Simulation summary

PET-MAD-S 1.6+D3(BJ) (machine-learned potential) predicts that the zirconium titanium fluoride Zr<sub>3</sub>TiF<sub>8</sub> (R3m) has a Hill shear modulus of 25.24 GPa, a Hill Young's modulus E<sub>H</sub> of 59.77 GPa, a C<sub>11</sub> of 168.9 GPa, a C<sub>12</sub> of -7.79 GPa, a C<sub>13</sub> of -0.91 GPa and a C<sub>33</sub> of 34.51 GPa.
PBEsol on HSE06 bands+SOC predicts that the Ti-Au-In compound TiAuIn (F-43m) has an isotropically averaged electron mobility μ<sub>e</sub> at 300 K of 256.4 cm² V⁻¹ s⁻¹, an average in-plane electron mobility at 300 K (strain plane) of 256.4 cm² V⁻¹ s⁻¹, a 300 K electron mobility, perpendicular to the plane of strain of 256.4 cm² V⁻¹ s⁻¹, a μ<sub>h</sub> (300 K, directional average) of 48.15 cm² V⁻¹ s⁻¹, a 300 K average hole mobility in the plane of the applied strain of 48.15 cm² V⁻¹ s⁻¹ and a hole drift mobility perpendicular to the plane of strain (T = 300 K) of 48.15 cm² V⁻¹ s⁻¹.
DFT-PBEsol predicts that ZrGe<sub>2</sub>O<sub>6</sub> (P-31m) ([11-20], [0001] shear strain component = +2.25%) has an elastic strain energy of 2.398 meV atom⁻¹ and a shearing stress of 3.269 GPa.
HSE12 predicts that the mercury bromide HgBr<sub>3</sub> (C2) (remark: doubtful: it relaxed to a cell whose proportions differ from the given one's by over 8%) has a theoretical band-gap energy of 3.57 eV.
hybrid DFT (HSE06) predicts that NbPt (P4/nmm) has a lowest optical-branch frequency at the BZ center (negative for an imaginary mode) of 71.15 cm⁻¹.
GLLB-SC gives SrZn2P2 (P-3m1) a hole conductivity effective mass (directional harmonic mean) of 0.250 m_e.
WC predicts that the calcium aluminum nitride Ca<sub>3</sub>AlN<sub>3</sub> (P4/mmm) (under uniaxial strain of +2% in the [001] direction) has a lowest optical-branch frequency at the BZ center (negative for an imaginary mode) of 117.6 cm⁻¹.
DFT-PBEsol gives the Co-Ni compound CoNi<sub>8</sub> (I4/mmm) a lattice parameter a of 7.349 Å, a lattice parameter c of 3.462 Å, a mass density of 9.389 g/cc and a mean NN distance of 2.436 Å.